Computed values

- CaMo6S8 (space group R-3): MS2 (remark: doubtful) DOS near E_F (about ±0.4 eV) 0.447 states/eV per atom